First-principles data

compound  space group  method  remark  result
intermetallic Sr$_{2}$Pd$_{5}$Zn$_{4}$  Fmmm, #69  r2SCAN  -  real part of the dielectric constant at a wavelength of 633 nm -5.7; imaginary dielectric function ε$_{2}$(633 nm) 14
NaCuCl$_{4}$ (sodium copper chloride)  P2$_{1}$/c, #14  r2SCAN+rVV10  -  shortest Cu–Cl bond length 2.17 angstrom; shortest Na–Cl bond length 2.73 angstrom
Ag4Zn  I4/m  r2SCAN  -  spectral reflectance R(λ) at 450 nm 66 %; spectral reflectance R(λ) at 550 nm 94 %; spectral reflectance R(λ) at 633 nm 96 %; spectral reflectance R(λ) at 650 nm 96 %
intermetallic V$_{3}$Mn$_{5}$  Cmmm, #65  r2SCAN  metallic, and in good metals electrons carry most of the heat  bulk-to-shear modulus ratio 1.15; v$_{l}$ 5.60 km s⁻¹; speed of sound (transverse waves) 3.55 km s⁻¹; mean sound velocity v$_{m}$ 3.91 km s⁻¹; θ$_{D}$ 484 K; κ$_{min}$ 1.2 W m⁻¹ K⁻¹
K3Na(NO3)2  P-3m1  r2SCAN  -  calculated direct band gap 1.89 eV
LaRhIrGe2  P4/nmm  r2SCAN  -  absorption cross section per unit volume of a small sphere in water from 400 to 700 nm 19 μm²/μm³; absorption cross section per unit volume of a small sphere in water from 700 to 1350 nm 5.3 μm²/μm³
La$_{2}$B$_{5}$ (lanthanum boride)  C2/c, #15  r2SCAN  -  shear modulus 58.5 GPa; Young's modulus E 148 GPa; Poisson coefficient 0.26; crystal density 5.48 g/cc; modulus of hydrostatic compression 102 GPa; A$_{U}$ 5.7
sodium orthotitanate  P$\bar{1}$, #2  r2SCAN  -  CBM effective mass 0.63 m_e
Remeika phase Ce$_{3}$Ru$_{4}$Sn$_{13}$  -  r2SCAN  -  volume 23 Å3/atom
intermetallic MgCu$_{8}$  I4/mmm, #139  r2SCAN  -  calculated band gap E$_{g}$ 0.0 eV
HfSnS3  P21/m  r2SCAN+rVV10  -  shortest Hf–S bond length 2.49 angstrom; shortest Sn–S bond length 2.60 angstrom
YIn$_{2}$GeTe$_{4}$  P2/m, #10  r2SCAN+rVV10  -  mean Y Bader volume 16.5 Å^3; mean In Bader volume 25.1 Å^3; mean Ge Bader volume 21.2 Å^3; mean Te Bader volume 38.8 Å^3